AMSET without the carriers' screening of phonons (r2SCAN's bands fitted to HSE06's, with spin-orbit coupling) gives Zn2GeSe4 (I-42m) (temperature: 900, bands: hse06, carriers: electrons, doping: 19) an n-type carrier mobility at 900 K computed with AMSET of 12 cm²/Vs, an electron mobility μe at 900 K along the second-highest-mobility axis (AMSET) of 14 cm²/Vs, a POP share of the total electron scattering rate at 900 K (pure crystal) of 93 %, an electron POP scattering rate at 900 K (undoped crystal) of 214.8 per ps, an AMSET-calculated mobility at 900 K for an electron concentration of 10¹⁹ cm⁻³ of 10 cm²/Vs and a σ (AMSET, ne = 10¹⁹ cm⁻³, T = 900 K) of 16 S/cm.

AMSET without the carriers' screening of phonons (r2SCAN's bands fitted to HSE06's, with spin-orbit coupling) gives Mg11SnAs8 (P-3m1) (temperature: 900, bands: hse06, carriers: electrons, doping: 19) an n-type carrier mobility at 900 K computed with AMSET of 30 cm²/Vs, an electron mobility μe at 900 K along the second-highest-mobility axis (AMSET) of 26 cm²/Vs, a POP share of the total electron scattering rate at 900 K (pure crystal) of 98 %, an electron POP scattering rate at 900 K (undoped crystal) of 186.6 per ps, an AMSET-calculated mobility at 900 K for an electron concentration of 10¹⁹ cm⁻³ of 29 cm²/Vs and a σ (AMSET, ne = 10¹⁹ cm⁻³, T = 900 K) of 46 S/cm.

AMSET without the carriers' screening of phonons (r2SCAN's bands fitted to HSE06's, with spin-orbit coupling) predicts that ScSe2 (C2/m) has an n-type carrier mobility at 900 K computed with AMSET of 13 cm²/Vs, a maximum n-type power factor at 900 K (AMSET) of 13.6 μW/(cm K²), an n-type Seebeck coefficient S (10¹⁹ cm⁻³, 900 K, AMSET) of -421 uV/K, a peak dimensionless figure of merit for electron carriers at 900 K with an assumed phonon thermal conductivity κph of 0.71, an electron mobility μe at 900 K along the second-highest-mobility axis (AMSET) of 10 cm²/Vs and an electron POP scattering rate at 900 K (undoped crystal) of 238.2 per ps.

AMSET without the carriers' screening of phonons (r2SCAN's bands fitted to HSE06's, with spin-orbit coupling) predicts that Sc3InO6 (R3) (temperature: 900, bands: hse06, carriers: electrons, doping: 19) has an n-type carrier mobility at 900 K computed with AMSET of 6 cm²/Vs, an electron mobility μe at 900 K along the second-highest-mobility axis (AMSET) of 6 cm²/Vs, a POP share of the total electron scattering rate at 900 K (pure crystal) of 98 %, an electron POP scattering rate at 900 K (undoped crystal) of 389.8 per ps, an AMSET-calculated mobility at 900 K for an electron concentration of 10¹⁹ cm⁻³ of 6 cm²/Vs and a σ (AMSET, ne = 10¹⁹ cm⁻³, T = 900 K) of 9 S/cm.

AMSET without the carriers' screening of phonons (r2SCAN's bands fitted to HSE06's, with spin-orbit coupling) predicts that beta′-MoO3 (P21/c) (temperature: 900, bands: hse06, carriers: electrons, doping: 19) has an n-type carrier mobility at 900 K computed with AMSET of 4 cm²/Vs, an electron mobility μe at 900 K along the second-highest-mobility axis (AMSET) of 5 cm²/Vs, a POP share of the total electron scattering rate at 900 K (pure crystal) of 92 %, an electron POP scattering rate at 900 K (undoped crystal) of 486.1 per ps, an AMSET-calculated mobility at 900 K for an electron concentration of 10¹⁹ cm⁻³ of 4 cm²/Vs and a σ (AMSET, ne = 10¹⁹ cm⁻³, T = 900 K) of 7 S/cm.

AMSET without the carriers' screening of phonons (r2SCAN's bands fitted to HSE06's, with spin-orbit coupling) predicts that scheelite-type RbTcO4 (temperature: 900, bands: hse06, carriers: electrons, doping: 19) has an n-type carrier mobility at 900 K computed with AMSET of 0.0 cm²/Vs, an electron mobility μe at 900 K along the second-highest-mobility axis (AMSET) of 0.0 cm²/Vs, a POP share of the total electron scattering rate at 900 K (pure crystal) of 99 %, an electron POP scattering rate at 900 K (undoped crystal) of 2276.8 per ps, an AMSET-calculated mobility at 900 K for an electron concentration of 10¹⁹ cm⁻³ of 0.0 cm²/Vs and a σ (AMSET, ne = 10¹⁹ cm⁻³, T = 900 K) of 0.00 S/cm.

AMSET without the carriers' screening of phonons (r2SCAN's bands fitted to HSE06's, with spin-orbit coupling) predicts that ordered Ag3Sn4.5Ge0.5P6 (I-4) (temperature: 900, bands: hse06, carriers: electrons, doping: 19) has an n-type carrier mobility at 900 K computed with AMSET of 90 cm²/Vs, an electron mobility μe at 900 K along the second-highest-mobility axis (AMSET) of 83 cm²/Vs, a POP share of the total electron scattering rate at 900 K (pure crystal) of 95 %, an electron POP scattering rate at 900 K (undoped crystal) of 53.2 per ps, an AMSET-calculated mobility at 900 K for an electron concentration of 10¹⁹ cm⁻³ of 75 cm²/Vs and a σ (AMSET, ne = 10¹⁹ cm⁻³, T = 900 K) of 121 S/cm.

AMSET without the carriers' screening of phonons (r2SCAN's bands fitted to HSE06's, with spin-orbit coupling) gives Sr3SnI2 (Fddd) an n-type carrier mobility at 900 K computed with AMSET of 13 cm²/Vs, a maximum n-type power factor at 900 K (AMSET) of 12.8 μW/(cm K²), an n-type Seebeck coefficient S (10¹⁹ cm⁻³, 900 K, AMSET) of -427 uV/K, a peak dimensionless figure of merit for electron carriers at 900 K with an assumed phonon thermal conductivity κph of 0.77, an electron mobility μe at 900 K along the second-highest-mobility axis (AMSET) of 14 cm²/Vs and an electron POP scattering rate at 900 K (undoped crystal) of 287.9 per ps.

AMSET without the carriers' screening of phonons (r2SCAN's bands fitted to HSE06's, with spin-orbit coupling) predicts that Cd2Te3O8 (P1) has an n-type carrier mobility at 900 K computed with AMSET of 1 cm²/Vs, a maximum n-type power factor at 900 K (AMSET) of 1.6 μW/(cm K²), an n-type Seebeck coefficient S (10¹⁹ cm⁻³, 900 K, AMSET) of -537 uV/K, a peak dimensionless figure of merit for electron carriers at 900 K with an assumed phonon thermal conductivity κph of 0.13, an electron mobility μe at 900 K along the second-highest-mobility axis (AMSET) of 0.0 cm²/Vs and an electron POP scattering rate at 900 K (undoped crystal) of 1360.2 per ps.

AMSET without the carriers' screening of phonons (r2SCAN's bands fitted to HSE06's, with spin-orbit coupling) predicts that AgCu3O2 (Ibam) (temperature: 900, bands: hse06, carriers: electrons, doping: 19) has an n-type carrier mobility at 900 K computed with AMSET of 11 cm²/Vs, an electron mobility μe at 900 K along the second-highest-mobility axis (AMSET) of 11 cm²/Vs, a POP share of the total electron scattering rate at 900 K (pure crystal) of 80 %, an electron POP scattering rate at 900 K (undoped crystal) of 146.1 per ps, an AMSET-calculated mobility at 900 K for an electron concentration of 10¹⁹ cm⁻³ of 10 cm²/Vs and a σ (AMSET, ne = 10¹⁹ cm⁻³, T = 900 K) of 15 S/cm.

AMSET without the carriers' screening of phonons (r2SCAN's bands fitted to HSE06's, with spin-orbit coupling) predicts that Li6LaAs3 (R-3m) (temperature: 900, bands: hse06, carriers: electrons, doping: 19) has an n-type carrier mobility at 900 K computed with AMSET of 13 cm²/Vs, an electron mobility μe at 900 K along the second-highest-mobility axis (AMSET) of 17 cm²/Vs, a POP share of the total electron scattering rate at 900 K (pure crystal) of 96 %, an electron POP scattering rate at 900 K (undoped crystal) of 279.5 per ps, an AMSET-calculated mobility at 900 K for an electron concentration of 10¹⁹ cm⁻³ of 13 cm²/Vs and a σ (AMSET, ne = 10¹⁹ cm⁻³, T = 900 K) of 21 S/cm.

AMSET without the carriers' screening of phonons (r2SCAN's bands fitted to HSE06's, with spin-orbit coupling) gives Li6LaSb3 (R-3m) (temperature: 900, bands: hse06, carriers: electrons, doping: 19) an n-type carrier mobility at 900 K computed with AMSET of 19 cm²/Vs, an electron mobility μe at 900 K along the second-highest-mobility axis (AMSET) of 24 cm²/Vs, a POP share of the total electron scattering rate at 900 K (pure crystal) of 95 %, an electron POP scattering rate at 900 K (undoped crystal) of 212.8 per ps, an AMSET-calculated mobility at 900 K for an electron concentration of 10¹⁹ cm⁻³ of 19 cm²/Vs and a σ (AMSET, ne = 10¹⁹ cm⁻³, T = 900 K) of 68 S/cm.

AMSET without the carriers' screening of phonons (r2SCAN's bands fitted to HSE06's, with spin-orbit coupling) gives Se2S (P21/c) (temperature: 900, bands: hse06, carriers: electrons, doping: 19) an n-type carrier mobility at 900 K computed with AMSET of 2 cm²/Vs, an electron mobility μe at 900 K along the second-highest-mobility axis (AMSET) of 1 cm²/Vs, a POP share of the total electron scattering rate at 900 K (pure crystal) of 83 %, an electron POP scattering rate at 900 K (undoped crystal) of 388.4 per ps, an AMSET-calculated mobility at 900 K for an electron concentration of 10¹⁹ cm⁻³ of 2 cm²/Vs and a σ (AMSET, ne = 10¹⁹ cm⁻³, T = 900 K) of 3 S/cm.

AMSET without the carriers' screening of phonons (r2SCAN's bands fitted to HSE06's, with spin-orbit coupling) gives Si2Te3 (C2/m) (temperature: 900, bands: hse06, carriers: electrons, doping: 19) an n-type carrier mobility at 900 K computed with AMSET of 7 cm²/Vs, an electron mobility μe at 900 K along the second-highest-mobility axis (AMSET) of 9 cm²/Vs, a POP share of the total electron scattering rate at 900 K (pure crystal) of 78 %, an electron POP scattering rate at 900 K (undoped crystal) of 179.3 per ps, an AMSET-calculated mobility at 900 K for an electron concentration of 10¹⁹ cm⁻³ of 6 cm²/Vs and a σ (AMSET, ne = 10¹⁹ cm⁻³, T = 900 K) of 9 S/cm.

AMSET without the carriers' screening of phonons (r2SCAN's bands fitted to HSE06's, with spin-orbit coupling) predicts that Cu3Au3Ta2Te8 (R3m) (temperature: 900, bands: hse06, carriers: electrons, doping: 19) has an n-type carrier mobility at 900 K computed with AMSET of 10 cm²/Vs, an electron mobility μe at 900 K along the second-highest-mobility axis (AMSET) of 9 cm²/Vs, a POP share of the total electron scattering rate at 900 K (pure crystal) of 81 %, an electron POP scattering rate at 900 K (undoped crystal) of 62.5 per ps, an AMSET-calculated mobility at 900 K for an electron concentration of 10¹⁹ cm⁻³ of 6 cm²/Vs and a σ (AMSET, ne = 10¹⁹ cm⁻³, T = 900 K) of 10 S/cm.

AMSET without the carriers' screening of phonons (r2SCAN's bands fitted to HSE06's, with spin-orbit coupling) predicts that Ag3Sn4SiP6 (I-42m) (temperature: 900, bands: hse06, carriers: electrons, doping: 19) has an n-type carrier mobility at 900 K computed with AMSET of 78 cm²/Vs, an electron mobility μe at 900 K along the second-highest-mobility axis (AMSET) of 75 cm²/Vs, a POP share of the total electron scattering rate at 900 K (pure crystal) of 95 %, an electron POP scattering rate at 900 K (undoped crystal) of 53.9 per ps, an AMSET-calculated mobility at 900 K for an electron concentration of 10¹⁹ cm⁻³ of 67 cm²/Vs and a σ (AMSET, ne = 10¹⁹ cm⁻³, T = 900 K) of 111 S/cm.

AMSET without the carriers' screening of phonons (r2SCAN's bands fitted to HSE06's, with spin-orbit coupling) predicts that AsTe2 (P21/c) (temperature: 900, bands: hse06, carriers: electrons, doping: 19) has an n-type carrier mobility at 900 K computed with AMSET of 11 cm²/Vs, an electron mobility μe at 900 K along the second-highest-mobility axis (AMSET) of 13 cm²/Vs, a POP share of the total electron scattering rate at 900 K (pure crystal) of 86 %, an electron POP scattering rate at 900 K (undoped crystal) of 139.2 per ps, an AMSET-calculated mobility at 900 K for an electron concentration of 10¹⁹ cm⁻³ of 10 cm²/Vs and a σ (AMSET, ne = 10¹⁹ cm⁻³, T = 900 K) of 16 S/cm.

AMSET without the carriers' screening of phonons (r2SCAN's bands fitted to HSE06's, with spin-orbit coupling) gives CsCuO (Cmcm) (temperature: 900, bands: hse06, carriers: electrons, doping: 19) an n-type carrier mobility at 900 K computed with AMSET of 1 cm²/Vs, an electron mobility μe at 900 K along the second-highest-mobility axis (AMSET) of 1 cm²/Vs, a POP share of the total electron scattering rate at 900 K (pure crystal) of 98 %, an electron POP scattering rate at 900 K (undoped crystal) of 1244.2 per ps, an AMSET-calculated mobility at 900 K for an electron concentration of 10¹⁹ cm⁻³ of 1 cm²/Vs and a σ (AMSET, ne = 10¹⁹ cm⁻³, T = 900 K) of 2 S/cm.

AMSET without the carriers' screening of phonons (r2SCAN's bands fitted to HSE06's, with spin-orbit coupling) predicts that Lu2Mo4O15 (P21/c) has an n-type carrier mobility at 900 K computed with AMSET of 0.0 cm²/Vs, a maximum n-type power factor at 900 K (AMSET) of 0.1 μW/(cm K²), an n-type Seebeck coefficient S (10¹⁹ cm⁻³, 900 K, AMSET) of -512 uV/K, a peak dimensionless figure of merit for electron carriers at 900 K with an assumed phonon thermal conductivity κph of 0.01, an electron mobility μe at 900 K along the second-highest-mobility axis (AMSET) of 0.0 cm²/Vs and an electron POP scattering rate at 900 K (undoped crystal) of 1424.4 per ps.

AMSET without the carriers' screening of phonons (r2SCAN's bands fitted to HSE06's, with spin-orbit coupling) predicts that TlCuO (I41/a) (temperature: 900, bands: hse06, carriers: electrons, doping: 19) has an n-type carrier mobility at 900 K computed with AMSET of 17 cm²/Vs, an electron mobility μe at 900 K along the second-highest-mobility axis (AMSET) of 21 cm²/Vs, a POP share of the total electron scattering rate at 900 K (pure crystal) of 97 %, an electron POP scattering rate at 900 K (undoped crystal) of 275.2 per ps, an AMSET-calculated mobility at 900 K for an electron concentration of 10¹⁹ cm⁻³ of 16 cm²/Vs and a σ (AMSET, ne = 10¹⁹ cm⁻³, T = 900 K) of 26 S/cm.

AMSET without the carriers' screening of phonons (r2SCAN's bands fitted to HSE06's, with spin-orbit coupling) predicts that V2O5 (P4/n) (temperature: 900, bands: hse06, carriers: electrons, doping: 19) has an n-type carrier mobility at 900 K computed with AMSET of 3 cm²/Vs, an electron mobility μe at 900 K along the second-highest-mobility axis (AMSET) of 5 cm²/Vs, a POP share of the total electron scattering rate at 900 K (pure crystal) of 98 %, an electron POP scattering rate at 900 K (undoped crystal) of 339.7 per ps, an AMSET-calculated mobility at 900 K for an electron concentration of 10¹⁹ cm⁻³ of 3 cm²/Vs and a σ (AMSET, ne = 10¹⁹ cm⁻³, T = 900 K) of 5 S/cm.

AMSET without the carriers' screening of phonons (r2SCAN's bands fitted to HSE06's, with spin-orbit coupling) predicts that wulfenite (PbMoO4) (I41/a) (temperature: 900, bands: hse06, carriers: electrons, doping: 19) has an n-type carrier mobility at 900 K computed with AMSET of 1 cm²/Vs, an electron mobility μe at 900 K along the second-highest-mobility axis (AMSET) of 2 cm²/Vs, a POP share of the total electron scattering rate at 900 K (pure crystal) of 100 %, an electron POP scattering rate at 900 K (undoped crystal) of 973.1 per ps, an AMSET-calculated mobility at 900 K for an electron concentration of 10¹⁹ cm⁻³ of 1 cm²/Vs and a σ (AMSET, ne = 10¹⁹ cm⁻³, T = 900 K) of 2 S/cm.

AMSET without the carriers' screening of phonons (r2SCAN's bands fitted to HSE06's, with spin-orbit coupling) predicts that KMo2O4 (P1) (temperature: 900, bands: hse06, carriers: electrons, doping: 19) has an n-type carrier mobility at 900 K computed with AMSET of 4 cm²/Vs, an electron mobility μe at 900 K along the second-highest-mobility axis (AMSET) of 0.0 cm²/Vs, a POP share of the total electron scattering rate at 900 K (pure crystal) of 94 %, an electron POP scattering rate at 900 K (undoped crystal) of 493.8 per ps, an AMSET-calculated mobility at 900 K for an electron concentration of 10¹⁹ cm⁻³ of 4 cm²/Vs and a σ (AMSET, ne = 10¹⁹ cm⁻³, T = 900 K) of 7 S/cm.

AMSET without the carriers' screening of phonons (r2SCAN's bands fitted to HSE06's, with spin-orbit coupling) gives ZnSb2O4 (P42/mbc) (temperature: 900, bands: hse06, carriers: electrons, doping: 19) an n-type carrier mobility at 900 K computed with AMSET of 1 cm²/Vs, an electron mobility μe at 900 K along the second-highest-mobility axis (AMSET) of 0.0 cm²/Vs, a POP share of the total electron scattering rate at 900 K (pure crystal) of 95 %, an electron POP scattering rate at 900 K (undoped crystal) of 785.9 per ps, an AMSET-calculated mobility at 900 K for an electron concentration of 10¹⁹ cm⁻³ of 1 cm²/Vs and a σ (AMSET, ne = 10¹⁹ cm⁻³, T = 900 K) of 2 S/cm.

AMSET without the carriers' screening of phonons (r2SCAN's bands fitted to HSE06's, with spin-orbit coupling) gives Ba2HfTe4 (Pbam) (temperature: 900, bands: hse06, carriers: electrons, doping: 19) an n-type carrier mobility at 900 K computed with AMSET of 5 cm²/Vs, an electron mobility μe at 900 K along the second-highest-mobility axis (AMSET) of 1 cm²/Vs, a POP share of the total electron scattering rate at 900 K (pure crystal) of 97 %, an electron POP scattering rate at 900 K (undoped crystal) of 636.3 per ps, an AMSET-calculated mobility at 900 K for an electron concentration of 10¹⁹ cm⁻³ of 5 cm²/Vs and a σ (AMSET, ne = 10¹⁹ cm⁻³, T = 900 K) of 8 S/cm.

AMSET without the carriers' screening of phonons (r2SCAN's bands fitted to HSE06's, with spin-orbit coupling) predicts that Th2Ni2InBi (I-42d) (temperature: 900, bands: hse06, carriers: electrons, doping: 19) has an n-type carrier mobility at 900 K computed with AMSET of 129 cm²/Vs, an electron mobility μe at 900 K along the second-highest-mobility axis (AMSET) of 122 cm²/Vs, a POP share of the total electron scattering rate at 900 K (pure crystal) of 95 %, an electron POP scattering rate at 900 K (undoped crystal) of 26.4 per ps, an AMSET-calculated mobility at 900 K for an electron concentration of 10¹⁹ cm⁻³ of 125 cm²/Vs and a σ (AMSET, ne = 10¹⁹ cm⁻³, T = 900 K) of 2317 S/cm.

AMSET without the carriers' screening of phonons (r2SCAN's bands fitted to HSE06's, with spin-orbit coupling) gives Tl2Ni2O7 (C2) an n-type carrier mobility at 900 K computed with AMSET of 1 cm²/Vs, a maximum n-type power factor at 900 K (AMSET) of 4.9 μW/(cm K²), an n-type Seebeck coefficient S (10¹⁹ cm⁻³, 900 K, AMSET) of -546 uV/K, a peak dimensionless figure of merit for electron carriers at 900 K with an assumed phonon thermal conductivity κph of 0.39, an electron mobility μe at 900 K along the second-highest-mobility axis (AMSET) of 1 cm²/Vs and an electron POP scattering rate at 900 K (undoped crystal) of 646.4 per ps.

AMSET without the carriers' screening of phonons (r2SCAN's bands fitted to HSE06's, with spin-orbit coupling) gives Tl3Sc3Te2Se4 (C2/m) (temperature: 900, bands: hse06, carriers: electrons, doping: 19) an n-type carrier mobility at 900 K computed with AMSET of 3 cm²/Vs, an electron mobility μe at 900 K along the second-highest-mobility axis (AMSET) of 3 cm²/Vs, a POP share of the total electron scattering rate at 900 K (pure crystal) of 96 %, an electron POP scattering rate at 900 K (undoped crystal) of 488.2 per ps, an AMSET-calculated mobility at 900 K for an electron concentration of 10¹⁹ cm⁻³ of 3 cm²/Vs and a σ (AMSET, ne = 10¹⁹ cm⁻³, T = 900 K) of 4 S/cm.

AMSET without the carriers' screening of phonons (r2SCAN's bands fitted to HSE06's, with spin-orbit coupling) predicts that skippenite (Bi2TeSe2) has an n-type carrier mobility at 900 K computed with AMSET of 73 cm²/Vs, an n-type Seebeck coefficient S (10¹⁹ cm⁻³, 900 K, AMSET) of -132 uV/K, an electron mobility μe at 900 K along the second-highest-mobility axis (AMSET) of 106 cm²/Vs, an electron POP scattering rate at 900 K (undoped crystal) of 116.1 per ps, a POP share of the total electron scattering rate at 900 K (pure crystal) of 93 % and a σ (AMSET, ne = 10¹⁹ cm⁻³, T = 900 K) of 192 S/cm.

AMSET without the carriers' screening of phonons (r2SCAN's bands fitted to HSE06's, with spin-orbit coupling) gives AgCu2Sc3Se6 (P31m) (temperature: 900, bands: hse06, carriers: electrons, doping: 19) an n-type carrier mobility at 900 K computed with AMSET of 4 cm²/Vs, an electron mobility μe at 900 K along the second-highest-mobility axis (AMSET) of 6 cm²/Vs, a POP share of the total electron scattering rate at 900 K (pure crystal) of 93 %, an electron POP scattering rate at 900 K (undoped crystal) of 334.8 per ps, an AMSET-calculated mobility at 900 K for an electron concentration of 10¹⁹ cm⁻³ of 4 cm²/Vs and a σ (AMSET, ne = 10¹⁹ cm⁻³, T = 900 K) of 6 S/cm.

AMSET without the carriers' screening of phonons (r2SCAN's bands fitted to HSE06's, with spin-orbit coupling) predicts that ordered BeSn0.5Ge0.5P2 (I-4) has an n-type carrier mobility at 900 K computed with AMSET of 58 cm²/Vs, a maximum n-type power factor at 900 K (AMSET) of 67.5 μW/(cm K²), an n-type Seebeck coefficient S (10¹⁹ cm⁻³, 900 K, AMSET) of -454 uV/K, a peak dimensionless figure of merit for electron carriers at 900 K with an assumed phonon thermal conductivity κph of 1.68, an electron mobility μe at 900 K along the second-highest-mobility axis (AMSET) of 75 cm²/Vs and an electron POP scattering rate at 900 K (undoped crystal) of 51.5 per ps.

AMSET without the carriers' screening of phonons (r2SCAN's bands fitted to HSE06's, with spin-orbit coupling) gives marcasite-type RuSb2 (Pnnm) an n-type carrier mobility at 900 K computed with AMSET of 27 cm²/Vs, a maximum n-type power factor at 900 K (AMSET) of 30.9 μW/(cm K²), an n-type Seebeck coefficient S (10¹⁹ cm⁻³, 900 K, AMSET) of -177 uV/K, a peak dimensionless figure of merit for electron carriers at 900 K with an assumed phonon thermal conductivity κph of 1.36, an electron mobility μe at 900 K along the second-highest-mobility axis (AMSET) of 30 cm²/Vs and an electron POP scattering rate at 900 K (undoped crystal) of 88.6 per ps.